YCuF$_6$ (R-3, No. 148) / SevenNet-l3i5 (machine-learned potential) / lowest ω$_{opt}$(Γ) (< 0 if imaginary) 80.63 cm⁻¹
trigonal Se / PBEsol / lowest ω$_{opt}$(Γ) (< 0 if imaginary) 126.8 cm⁻¹
PbHg$_2$ZnTe$_4$ (R3m, No. 160) / PET-MAD-S 1.6 (machine-learned potential) / lowest ω$_{opt}$(Γ) (< 0 if imaginary) -36.09 cm⁻¹
USn (R-3m), +1.6% uniaxial strain along [0001] / PBEsol / lowest ω$_{opt}$(Γ) (< 0 if imaginary) 56.89 cm⁻¹
CaCu$_4$P$_2$ (Cmmm, No. 65) / PET-MAD-S 1.6 (machine-learned potential) / lowest ω$_{opt}$(Γ) (< 0 if imaginary) 102.5 cm⁻¹
InAl$_6$As$_3$Sb$_4$ (R3m, No. 160) / MACE-MPA-0 (machine-learned potential) / lowest ω$_{opt}$(Γ) (< 0 if imaginary) 25.99 cm⁻¹
CsGeSbCl$_6$ (P312, No. 149) / PBEsol / lowest ω$_{opt}$(Γ) (< 0 if imaginary) -77.90 cm⁻¹ / relative permittivity ε$_r$ (electronic contribution, averaged over directions) 3.397 / isotropically averaged refractive index n(λ → ∞) 1.843 / birefringence n$_∥$ − n$_⊥$ relative to the optic axis -0.242
FrK$_2$NbO$_4$ (I-42m, No. 121) / PET-MAD-S 1.6 (machine-learned potential) / lowest ω$_{opt}$(Γ) (< 0 if imaginary) 56.74 cm⁻¹
LaCrRh6 (P4/mmm) / HSE06 / lowest ω$_{opt}$(Γ) (< 0 if imaginary) 46.04 cm⁻¹
MgHg$_2$SSe$_2$ (Cmc2$_1$, No. 36) / PET-MAD-S 1.6 (machine-learned potential) / lowest ω$_{opt}$(Γ) (< 0 if imaginary) 20.54 cm⁻¹
ZnPbHg4S2Se4 (Cm) / PET-OMat-S (machine-learned potential) / lowest ω$_{opt}$(Γ) (< 0 if imaginary) 21.82 cm⁻¹
C$_{20}$H$_{14}$N$_2$O$_8$ (P-1, No. 2), at 4 GPa / SevenNet-l3i5+D3(BJ) (machine-learned potential) / lowest ω$_{opt}$(Γ) (< 0 if imaginary) 68.21 cm⁻¹